crystal  space group  method  result
orthorhombic Ni3Mn  Cmmm, no. 65  r2SCAN  interband ε2 (0.5 eV) 30; interband ε2 (0.75 eV) 29; interband ε2 (1 eV) 30; interband ε2 (1.25 eV) 25; interband ε2 (1.5 eV) 23; interband ε2 (2 eV) 18
Ag5Al3  Pmm2  r2SCAN  interband ε2 (0.5 eV) 77; interband ε2 (0.75 eV) 57; interband ε2 (1 eV) 47; interband ε2 (1.25 eV) 31; interband ε2 (1.5 eV) 25; interband ε2 (2 eV) 14
monoclinic Rh4GeAs3  Pm, no. 6  r2SCAN  interband ε2 (0.5 eV) 25; interband ε2 (0.75 eV) 22; interband ε2 (1 eV) 20; interband ε2 (1.25 eV) 21; interband ε2 (1.5 eV) 19; interband ε2 (2 eV) 23
tetragonal GaCa  I4/mmm, no. 139  r2SCAN  interband ε2 (0.5 eV) 30; interband ε2 (0.75 eV) 20; interband ε2 (1 eV) 26; interband ε2 (1.25 eV) 21; interband ε2 (1.5 eV) 37; interband ε2 (2 eV) 18
orthorhombic Al2ZnY2  Immm, no. 71  r2SCAN  interband ε2 (0.5 eV) 31; interband ε2 (0.75 eV) 30; interband ε2 (1 eV) 31; interband ε2 (1.25 eV) 29; interband ε2 (1.5 eV) 20; interband ε2 (2 eV) 17
CaHfSb2  R3m  r²SCAN+rVV10  interband ε2 (0.5 eV) 6.2; interband ε2 (0.75 eV) 7.1; interband ε2 (1 eV) 17; interband ε2 (1.25 eV) 23; interband ε2 (1.5 eV) 16; interband ε2 (2 eV) 8.2
orthorhombic Ni2Mg2Ge  Immm, no. 71  r2SCAN  interband ε2 (3 eV) 10; interband ε2 (5 eV) 6.2
hexagonal Ti6Si2B  P-62m, no. 189  r2SCAN  interband ε2 (0.5 eV) 48; interband ε2 (0.75 eV) 27; interband ε2 (1 eV) 30; interband ε2 (1.25 eV) 38; interband ε2 (1.5 eV) 32; interband ε2 (2 eV) 17
tetragonal PbLa2Se  I4_1/amd, no. 141  r²SCAN+rVV10  interband ε2 (3 eV) 8.4; interband ε2 (5 eV) 8.3
orthorhombic ordered W0.5Mo0.5Ni2  Pmmm, no. 47  r2SCAN  interband ε2 (0.5 eV) 36; interband ε2 (0.75 eV) 36; interband ε2 (1 eV) 39; interband ε2 (1.25 eV) 43; interband ε2 (1.5 eV) 38; interband ε2 (2 eV) 31
tetragonal AgPd2Y2  P4/mbm, no. 127  r2SCAN  interband ε2 (0.5 eV) 94; interband ε2 (0.75 eV) 55; interband ε2 (1 eV) 29; interband ε2 (1.25 eV) 19; interband ε2 (1.5 eV) 14; interband ε2 (2 eV) 10
monoclinic Bi2Ag3Sr  C2/m, no. 12  r²SCAN+rVV10  interband ε2 (0.5 eV) 27; interband ε2 (0.75 eV) 21; interband ε2 (1 eV) 17; interband ε2 (1.25 eV) 16; interband ε2 (1.5 eV) 18; interband ε2 (2 eV) 21
rhombohedral AlAu4Ag2Ca  R-3m, no. 166  r2SCAN  interband ε2 (0.5 eV) 70; interband ε2 (0.75 eV) 77; interband ε2 (1 eV) 47; interband ε2 (1.25 eV) 33; interband ε2 (1.5 eV) 25; interband ε2 (2 eV) 16
cubic ZnIrY2  Fm-3m, no. 225  r2SCAN  interband ε2 (0.5 eV) 44; interband ε2 (0.75 eV) 52; interband ε2 (1 eV) 33; interband ε2 (1.25 eV) 18; interband ε2 (1.5 eV) 8.1; interband ε2 (2 eV) 5.4
hexagonal NbYB4  P6/mmm, no. 191  r2SCAN  interband ε2 (0.5 eV) 22; interband ε2 (0.75 eV) 29; interband ε2 (1 eV) 32; interband ε2 (1.25 eV) 27; interband ε2 (1.5 eV) 25; interband ε2 (2 eV) 22
Ti4AuC2Sb  P-6m2  r2SCAN  interband ε2 (3 eV) 12; interband ε2 (5 eV) 12
Zr2Ti3Ru  R-3m  r2SCAN  interband ε2 (3 eV) 18; interband ε2 (5 eV) 10
tetragonal Rh2HfLa  P4/mmm, no. 123  r2SCAN  interband ε2 (0.5 eV) 60; interband ε2 (0.75 eV) 36; interband ε2 (1 eV) 33; interband ε2 (1.25 eV) 31; interband ε2 (1.5 eV) 27; interband ε2 (2 eV) 17
orthorhombic V2Nb3B6  Cmmm, no. 65  r2SCAN  interband ε2 (3 eV) 16; interband ε2 (5 eV) 12
tetragonal Al2AuSc  P4/mmm, no. 123  r2SCAN  interband ε2 (0.5 eV) 20; interband ε2 (0.75 eV) 25; interband ε2 (1 eV) 37; interband ε2 (1.25 eV) 26; interband ε2 (1.5 eV) 23; interband ε2 (2 eV) 17
Y3Mg3Au2Ga  P-62m  r2SCAN  interband ε2 (0.5 eV) 63; interband ε2 (0.75 eV) 38; interband ε2 (1 eV) 28; interband ε2 (1.25 eV) 29; interband ε2 (1.5 eV) 28; interband ε2 (2 eV) 19
orthorhombic Al3Cu2Ba  Cmcm, no. 63  r2SCAN  interband ε2 (0.5 eV) 38; interband ε2 (0.75 eV) 22; interband ε2 (1 eV) 27; interband ε2 (1.25 eV) 35; interband ε2 (1.5 eV) 33; interband ε2 (2 eV) 26
trigonal Zn2Rh3Sc  P-3m1, no. 164  r2SCAN  interband ε2 (3 eV) 12; interband ε2 (5 eV) 9.8
monoclinic Hf6N5  C2/m, no. 12  r2SCAN  interband ε2 (0.5 eV) 57; interband ε2 (0.75 eV) 45; interband ε2 (1 eV) 36; interband ε2 (1.25 eV) 37; interband ε2 (1.5 eV) 35; interband ε2 (2 eV) 26